Simulation summary

formula & system & theory & remark & result \\
\hline
Sr-doped anatase TiO$_2$ with 1 Sr substituting for Ti and 1 oxygen vacancy per 8 formula units & most stable of the configurations tested, unstressed P1 structure, axes as in ideal anatase with a ≤ b, single-domain constant-strain values at 0 K & DFT (PBEsol) & the same calculation in r2SCAN+rVV10 missed its lab check; the anatase cell is probably only metastable; the anatase cell is partly reconstructed & mean static permittivity 23.4; static permittivity along a 30.0; static permittivity along b 18.4; static permittivity along c 21.7 \\
wurtzite-type AlN with beryllium substituted on 12.5% and tin on 12.5% of the cation sites & zero stress, single Al$_{36}$Be$_6$Sn$_6$N$_{48}$ SQS, monodomain state & HSE06 hybrid DFT & not checked against measurements & piezoelectric constant e33 1.55 C/m²; piezoelectric constant e31 -0.59 C/m²; piezoelectric constant e15 -0.30 C/m²; piezoelectric constant e31,f of a clamped film -1.08 C/m² \\
decomposition of the SiF adsorbate to F and Si adatoms on rhodium (111) & - & harmonic transition-state theory on r2SCAN+rVV10//rev-vdW-DF2 & the same calculation in rev-vdW-DF2 missed its lab check on barriers; the slab's lower magnetic state isn't used & log10 of the forward rate constant in s⁻¹ (200 °C) -8.9; log10 of the forward rate constant in s⁻¹ (300 °C) -5.1; log10 of the forward rate constant in s⁻¹ (400 °C) -2.4; log10 of the backward rate constant in s⁻¹ (300 °C, per site at unit coverages) 9.8 \\
freestanding (100)-oriented Hf$_{0.5}$Zr$_{0.5}$O$_2$ thin film 2 cation layers thick, cut from the ferroelectric orthorhombic Pca2_1 phase & in-plane cell relaxed, areas from the as-cut cell, no adsorbates, polar axis along [001], Hf and Zr on alternating planes, faces identified by the as-cut polarization & one-shot HSE06 on r2SCAN+rVV10 orbitals and geometries & not checked against measurements; the film left that phase as it relaxed, and what it became depends on the search; the k-mesh can miss a band edge & ionisation energy (polarization's positive face) 9.44 eV; ionisation energy (polarization's negative face) 9.44 eV; electron affinity (polarization's positive face) 2.85 eV; electron affinity (polarization's negative face) 2.85 eV; calculated band gap (counting any surface states) 6.6 eV \\